Computed values

Co substituting for Al at the Σ5 (310)[001] symmetric tilt grain boundary in θ-CuAl2, number of solute atoms per unit GB area = 1.1 nm⁻² / DFT (PBEsol) (remark: not checked against measurements; may include another fault beside the boundary) / segregation energy from the same sort of site in bulk CuAl$_2$ (negative if bound) at the most stable site -1.08 eV